| Formula | Space group | Theory | E_f [eV per atom] |
|---|---|---|---|
| La6PtAu5 | No. 71 | r²SCAN | -0.89 |
| La4CO2S | No. 10 | r²SCAN | -2.15 |
| La8InAl2 | No. 71 | r²SCAN | -0.26 |
| NaLiSeO4 | I-4 | r²SCAN | -1.50 |
| Tl5Br6 | No. 12 | r²SCAN+rVV10 | -0.82 |
| Y3Sc7Ir4 | No. 12 | r²SCAN | -0.65 |
| BaPt2Se3 | No. 92 | r²SCAN+rVV10 | -1.01 |
| Nb8W | No. 139 | r²SCAN | -0.01 |
| Ca2Rh12Ge7 | No. 174 | r²SCAN | -0.67 |
| ZrTi4N2 | No. 166 | r²SCAN | -1.16 |
| Ga8Al | No. 2 | r²SCAN | 0.10 |
| MgCoSn | No. 62 | r²SCAN | -0.04 |
| Y7Ni2Se2 | No. 44 | r²SCAN | -0.88 |
| NaNp2Cl8 | No. 12 | r²SCAN+U | -2.18 |
| Sr2SnS4 | No. 11 | r²SCAN+rVV10 | -1.61 |
| Cs3Mn2Br7 | No. 139 | r²SCAN+U+rVV10 | -1.70 |